Calculated properties

r²SCAN predicts that Y2Fe3Al (space group No. 166) has a formation energy of -0.12 eV per atom.
r²SCAN+rVV10 predicts that Pr2C2S (space group No. 12) has a formation energy of -1.18 eV per atom.
r²SCAN gives D022 VNi3 a formation energy of -0.22 eV per atom.
r²SCAN gives ScSeF (space group Cmcm) a formation energy of -2.94 eV per atom.
r²SCAN+rVV10 gives Ga2GeTe4 (space group No. 82) a formation energy of -0.18 eV per atom.
r²SCAN gives Hf15RuSi16 (space group Cm) a formation energy of -0.79 eV per atom.
r²SCAN+rVV10 predicts that AcFeN2 (space group No. 152) has a formation energy of -0.99 eV per atom.
r²SCAN gives Be3As2 (space group Ia-3) (no spin) a formation energy of -0.14 eV per atom.
r²SCAN gives Zn3BeTe4 (space group No. 121) a formation energy of -0.54 eV per atom.
r²SCAN predicts that Ca2GaReO6 (space group P21/c) has a formation energy of -2.47 eV per atom.
r²SCAN predicts that Zr2F (space group No. 164) has a formation energy of -1.29 eV per atom.
r²SCAN+rVV10 gives Ga4Se3S (space group P63mc) a formation energy of -0.69 eV per atom.
r²SCAN predicts that Gd12Ta3NbO28 (space group No. 12) has a formation energy of -3.60 eV per atom.
GGA-PBEsol predicts that Heusler Ru2VGa has a formation energy of -0.46 eV per atom.
When CuAl (C2/m) is measured, the formation enthalpy is -39.9 kJ/mol (η2). r²SCAN+rVV10 predicts that eta2-CuAl has a formation energy of -0.23 eV per atom.
r²SCAN+rVV10 predicts that Hf4ZnN2 (space group No. 63) has a formation energy of -1.29 eV per atom.